Calculated properties

r2SCAN+rVV10 gives layered hexagonal AlN alloyed with In (16.7% of the cation sublattice), flat layers imposed (Al40In8N48 SQS supercell, one configuration, coherent with wurtzite (0001) at -3% biaxial strain) a volume per cation site of 22.34 Å³, a c/a ratio of 1.771 and a mean in-plane stress (positive if tensile) of -27.0 GPa.